Computed values

## orthorhombic PdHf$_2$O$_6$ (space group P2$_1$2$_1$2$_1$)
r²SCAN results
ΔE$_f$: -2.63 eV/atom

## monoclinic CaBi$_2$SnO$_8$ (space group P2)
r²SCAN results
total magnetic moment per atom: 0.00 μB per atom

## rhombohedral BeMo$_2$CN$_2$ (space group R3m)
r²SCAN results
shear modulus of elasticity: 182 GPa
E: 457 GPa

## hexagonal GaSnSb(11-20) surface (space group P6$_3$/mmc)
r2SCAN+rVV10 results
E$_{surf}$: 0.69 J m⁻²

## cubic TiW$_2$Fe (space group Fm-3m)
r²SCAN results
maximum magnetic moment on an individual atom: 2.34 Bohr magnetons
volume magnetization μ$_{0M}$: 0.25 T
magnitude of the spin polarization at the Fermi level: 29 %
E(lowest non-FM order) − E(FM): 36 meV per magnetic atom

## CoIr2S5 (space group I-4)
r2SCAN+rVV10 results
ΔE$_f$: -0.42 eV/atom

## monoclinic ZnAl$_2$S$_4$ (space group Pc)
r2SCANh results
total magnetic moment per atom: 0.00 μB per atom

## tetragonal Ti$_4$FeCoRh$_4$Sn$_4$ (space group P-42m), double counting: fixed, bands: r2scan, kelvin: 600
r2SCAN+DMFT at 600 K with a fixed double counting, paramagnetic results
gap in the paramagnetic DMFT spectral function: 0.0 eV
largest long-lived local moment along one axis in paramagnetic DMFT: 0.92 Bohr magnetons
largest instantaneous local magnetic moment along one axis from DMFT: 1.80 Bohr magnetons

## tetragonal Cs$_2$OsBr$_6$ (space group I4/mmm)
r2SCAN+rVV10 results
cell volume per atom: 33.2 Å3/atom

## orthorhombic CaNiN$_2$ (space group Pccm)
r²SCAN results
cell volume per atom: 18.1 Å3/atom

## YAl3S6 (space group C2/c)
PET-MAD, harmonic, on a structure that the potential relaxed and DFT didn't results
wavenumber of the lowest-lying q = 0 optical phonon computed with an ML potential (negative for an unstable mode): 83 cm-1
MLIP highest zone-center phonon frequency without the non-analytical correction: 507 cm-1
lowest phonon frequency at cell-doubling wavevectors from a machine-learning potential (negative if imaginary): 53 cm-1
imaginary soft-mode frequency from an ML potential (most negative value, 0 if none): 0 cm-1
maximum phonon frequency (machine-learning potential): 553 cm-1
average vibrational frequency calculated with a machine-learned force field: 259 cm-1

## In3SbS4 (space group Pmn21)
r2SCAN+rVV10 results
total magnetic moment per atom: 0.00 μB per atom

## monoclinic NiCo$_2$SnO$_6$ (space group C2/m)
r2SCAN+U+rVV10 results
density ρ: 6.17 g/cm3
decomposition energy ΔE$_d$ (compound minus competing phases): 93 meV/atom
DOS at the Fermi level: 0.12 per eV per atom

## hexagonal Mn$_2$BN (space group P6$_3$/mmc)
r²SCAN results
shear modulus of elasticity: 106 GPa
E: 254 GPa

## triclinic Lu$_5$Cu$_3$O$_{12}$ (space group P1)
r2SCAN+U results
density ρ: 8.42 g/cm3
decomposition energy ΔE$_d$ (compound minus competing phases): 74 meV/atom

## monoclinic AgBi$_2$SbO$_6$ (space group P2$_1$/c)
r2SCAN+rVV10 results
density ρ: 8.87 g/cm3
decomposition energy ΔE$_d$ (compound minus competing phases): 32 meV/atom
cohesive energy (E$_{coh}$): 4.11 eV/atom

## monoclinic InAl$_2$As$_3$ (space group Cc)
r2SCAN+rVV10 results
total magnetic moment per atom: 0.00 μB per atom

## orthorhombic Y$_2$ZnAs$_2$Se (space group Pnma)
r2SCAN+rVV10 results
density ρ: 5.68 g/cm3
decomposition energy ΔE$_d$ (compound minus competing phases): 80 meV/atom
cohesive energy (E$_{coh}$): 4.62 eV/atom

## monoclinic Ba$_2$Sb$_2$Te$_5$ (space group P2$_1$)
r²SCAN results
calculated E$_g$ (direct): 1.20 eV

## MnVO$_3$-I
r2SCAN+U results
shear modulus of elasticity: 67 GPa
E: 177 GPa

## MoPdAg2 (space group P4/nmm)
r²SCAN results
ΔE$_f$: -0.02 eV/atom

## ZrNbWN5 (space group P-1)
r²SCAN results
ΔE$_f$: -0.98 eV/atom

## orthorhombic VRh$_2$(031) surface (space group Immm)
r²SCAN results
E$_{surf}$: 1.76 J m⁻²

## triclinic CaRuO$_5$ (space group P-1)
r²SCAN results
total magnetic moment per atom: 0.00 μB per atom

## orthorhombic Zr$_7$Mn$_2$Ru$_2$AlO$_2$(011) surface (space group Imm2)
r²SCAN results
E$_{surf}$: 1.90 J m⁻²

## rhombohedral NdHfAl$_2$ (space group R-3m)
r²SCAN results
remark: 4f moments left out
total magnetic moment per atom: 0.00 μB per atom

## tetragonal Co$_3$NiSn$_2$ (space group P4/mmm)
r²SCAN results
total magnetic moment per atom: 0.76 μB per atom

## tetragonal Sr$_2$ScCrAsO$_3$(001) surface (space group P4/nmm)
r²SCAN results
E$_{surf}$: 0.92 J m⁻²

## rhombohedral LuY$_5$Cu$_6$Ge$_6$ (space group R3), spin-paired calculation
r2SCAN+rVV10 results
ΔE$_f$: -0.77 eV/atom

## triclinic CuMoF$_5$ (space group P-1)
r2SCAN+U results
cell volume per atom: 13.9 Å3/atom

## triclinic Cr$_2$Re$_4$O$_{16}$(O$_2$)·12H$_2$O (space group P-1)
r2SCAN+rVV10 results
cell volume per atom: 10.8 Å3/atom

## hexagonal TiWC$_2$ (space group P6$_3$/mmc)
r²SCAN results
shear modulus of elasticity: 232.7 GPa
E: 566 GPa